RPBE-D3//r2SCAN+rVV10 gives SiH2Cl2 adsorbed on a β-Si3N4(10-10) surface terminated with 4.5 NH2 nm⁻² and 4.5 NH nm⁻² (adsorbed as the whole molecule, 0.76 per square nanometre) (remark: not checked against measurements) a ΔE_ads (negative means binding) of -0.80 eV. optB88-vdW//rev-vdW-DF2 gives AlHF2 adsorbed on Al/Ru-terminated RuAl(110) (remark: the same calculation in rev-vdW-DF2 missed its lab check) a binding energy to the surface (negative if bound) of -2.64 eV and a formation energy referenced to solid Al and gas-phase HF and H2 of -5.13 eV. rev-vdW-DF2 gives CH2CCH2 adsorbate on NiAl(100), Al-terminated (remark: this method missed its lab check) a binding energy to the surface (negative if bound) of -2.82 eV and a formation energy relative to CH4(g) and H2(g) of 1.88 eV. rev-vdW-DF2//r2SCAN+rVV10 predicts that trisilylamine adsorbed on hydroxylated monoclinic HfO2(-111), with 2.3 terminal OH, 2.3 bridging OH and 2.3 H2O per nm² (adsorbed as the whole molecule, 0.76 per square nanometre) (remark: not checked against measurements) has a ΔE_ads (negative means binding) of -0.35 eV.